Computed values

According to GW (G₀W₀@r2SCAN), rock-salt CaO [Fm-3m] (start: r²SCAN) has a calculated band gap of 6.5 eV. In experiments on CaO (Fm-3m), the band gap is 7.03 eV.